single Nb atom on Se-deficient freestanding monolayer GaSe, one Se atom removed from the top surface, at the energy maximum along the penetration reaction coordinate | r²SCAN+rVV10 (remark: the spin state depends on the k-mesh) | m<sub>Hirshfeld</sub>(Nb): 3.06 Bohr magnetons | net spin moment: 4.8 Bohr magnetons